Simulation summary

Task: estimate the r²SCAN on HSE06 geometries result for the W_{Hf}-Ba_{Hf} associate in monoclinic hafnium(IV) oxide in P2_1/c (charge +1, spin 1/2, about C1 symmetry, nucleus: O with 3 Hf at 2.01 to 2.88 Å, 1 O at 2.03 Å and 1 Ba at 2.45 Å, 2.03 Å from the atom with the most spin) (remark: a lower, rearranged state exists).
Answer: quadrupole coupling eQVzz/h of ¹⁷O -5.51 MHz and net spin on the atom (in its Voronoi cell) 0.405 electrons